{"formula": "Mo3Fe3Ge2", "sg": "Pmmm", "xc": "PBEsol", "density of states within about 0.4 eV of the Fermi level [states/eV per atom]": 0.910, "spin polarisation near the Fermi level [%]": -24.74, "largest spin moment on one atom [μB]": 2.282}
{"formula": "monoclinic Ni3Al5", "sg": "C2/m", "case": "neutral vacant Al site (VAl) (next to 7 Al and 5 Ni), in the aluminum-rich limit, using a cell of 32 atoms", "xc": "r2SCAN", "remark": "doubtful: it includes the strain energy of another functional's geometry", "formation energy [eV]": 1.4}
{"formula": "(1 1 0)-oriented monoclinic CdBiS2Br surface", "sg": "C2/m", "case": "7.8-Å-thick slab", "xc": "r2SCAN", "electron affinity [eV]": 4.2}
{"formula": "CdHg2Te3", "case": "(010) slab, parent-cubic {110} orientation, thickness of about 14 Å, with replacement of the outermost tellurium by sulfur", "xc": "PBEsol", "ionization energy [eV]": 5.3}
{"formula": "tetragonal Ba2CaNSb", "sg": "P4/mmm", "xc": "r2SCAN", "remark": "doubtful: it includes the strain energy of another functional's geometry", "energy of mixing from Ca3NSb and Ba3NSb in the Pm-3m structure [meV/atom]": 67.81}
{"formula": "monoclinic ordered Ge1.5Si1.5N4", "sg": "C2", "case": "substitutional In on the Si site (InSi) (site 2 of 2), substitution level 1/6", "xc": "PBE", "calculated widest gap near the Fermi level [eV]": 2.459, "calculated gap between filled and empty levels [eV]": 0.000}
{"formula": "(10-11)-oriented Bi-I surface", "case": "15.1-Å-thick slab", "xc": "PBE", "mean distance to the nearest neighbour [Å]": 3.123, "distance between the film's outermost nuclei [Å]": 13.34, "shortest distance between two atoms [Å]": 3.123}
{"formula": "Ga2BAs3", "sg": "P3m1", "xc": "LDA", "calculated gap between filled and empty levels [eV]": 0.118}
{"formula": "cubic Na3CoO3", "sg": "I-43m", "case": "substitutional Zn on the Co site (ZnCo), substitution level 1/4", "xc": "PBE", "net spin moment of the cell [μB]": 11, "largest spin moment on one atom [μB]": 2.428}
{"formula": "ZrTiN2", "sg": "P4/mmm", "case": "neutral Ti vacancy, 32-atom cell", "xc": "optB88-vdW", "density of states within about 0.4 eV of the Fermi level [states/eV per atom]": 0.421}
{"formula": "triclinic ZnInAl3", "sg": "P-1", "xc": "PBEsol", "volume [Å³/atom]": 18}
{"formula": "monoclinic LuInTa2O8", "sg": "P2", "xc": "PBEsol", "formation energy [eV/atom]": -2.8}